Simulation summary

r2SCAN predicts that a neutral Ni vacancy (site 2 of 5) in Co3Ni5 (Pmm2) (32-atom cell) has a near-Fermi-level density of states (DOS, window half-width ≈ 0.4 eV) of 0.998 states/eV per atom, a DOS spin polarization near E_F of -72.62 %, a total magnetization of the cell of 36.39 μB and a max. atomic spin moment m_s of 1.986 μB.